Computed values

At the r2SCAN+rVV10 level, the B2 HoMg(100)/cubic Y₃Al₅O₁₂(100) interface (remark: this method failed a lab check: work of separation) shows a separation work of 2.15 J m⁻².

According to r2SCAN+rVV10 with HSE06 band edges, the Bi₂Te₃ monolayer/Ni(100) interface (remark: the sheet didn't stay whole; this method failed a lab check: a barrier's change between two contacts, against spectra) has a hole Schottky barrier of 1.24 eV.

At the r2SCAN+rVV10 level, the orthorhombic P₂O₅(100)/rhombohedral Al₂O₃(011̄2) interface shows a separation work of 0.358 J m⁻², a shortest interatomic distance across the interface of 1.92 Å and an interface dipole potential of -0.807 eV.

At the r2SCAN+rVV10 level, the orthorhombic Sb₂S₃(100)/tetragonal SrHCl(001) interface shows a separation work of 0.175 J m⁻², a shortest interatomic distance across the interface of 3.16 Å and an interface dipole potential of -0.00331 eV.

According to r2SCAN, Fe₅Ni₄ (space group I4/mmm, #139) has a bulk modulus B0 of 192 GPa.

At the r2SCAN+rVV10 with HSE06 band edges level, F-43m AlP(100) on Pnma CuSbS2(001) shows a valence band offset ΔEv (positive if lower in CuSbS₂) of -0.232 eV and a conduction band offset ΔEc (positive if lower in CuSbS₂) of 0.393 eV.

According to r2SCAN+rVV10, the HfSe₂ monolayer/Mg(0001) interface has an unrelaxed separation energy per unit area of 0.529 J m⁻², a monolayer–substrate separation of 2.70 Å, a WF of the contact of 3.93 eV and a vacuum level with the sheet relative to that without it of 0.926 eV.

According to r2SCAN+rVV10 with HSE06 band edges, NaCl-type NdSb(100) on hexagonal AlN(101̄0) (remark: this method failed a lab check: a barrier's change between two metals on one substrate; 4f levels left out) has an electron Schottky barrier of 2.17 eV and a hole Schottky barrier of 3.47 eV.

According to r2SCAN+rVV10 with HSE06 band edges, Pm-3m ThTe(110) on Pnma K2SO4(001) (remark: this method failed a lab check: a barrier's change between two metals on one substrate) has an electron Schottky barrier of 0.847 eV and a hole Schottky barrier of 6.74 eV.

At the r2SCAN+rVV10 level, P63/mmc BN(0001) on F-43m GaSb(110) shows a separation work of 0.226 J m⁻², a shortest interatomic distance across the interface of 3.55 Å and an interface dipole potential of -0.209 eV.

At the r2SCAN+rVV10 with HSE06 band edges level, Fm-3m Co2MnGe(100) on C2/m Al2O3(100) (remark: this method failed a lab check: a barrier's change between two metals on one substrate) shows an electron Schottky barrier of 1.86 eV and a hole Schottky barrier of 4.78 eV.

At the r2SCAN+rVV10 level, Fd-3m C(100) on P4/nmm Bi2OS2(001) shows a separation work of 2.43 J m⁻² and a shortest interatomic distance across the interface of 1.81 Å.

At the r2SCAN+rVV10 with HSE06 band edges level, tetragonal AuI(001)/hexagonal SrIn₂P₂(0001), coincidence cell 2 shows a valence band offset ΔEv (positive if lower in SrIn₂P₂) of -0.456 eV and a conduction band offset ΔEc (positive if lower in SrIn₂P₂) of 0.644 eV.

At the r2SCAN+rVV10 level, the L21 Co₂MnSn(110)/cubic CoSi(110) interface shows a separation work of 3.64 J m⁻², a shortest interatomic distance across the interface of 2.17 Å and a work function difference (Co₂MnSn minus CoSi) of -0.554 eV.

According to r2SCAN+rVV10 with HSE06 band edges, GeH/antimonene bilayer (remark: this method failed a lab check: barrier for holes) has a valence band offset ΔEv (positive if lower in GeH) of 0.246 eV.

According to r2SCAN+rVV10, P6322 BaAl2O4(0001) on P63/mmc BaAgP(0001) has a separation work of 1.17 J m⁻², a shortest interatomic distance across the interface of 2.47 Å and an interface dipole potential of 1.74 eV.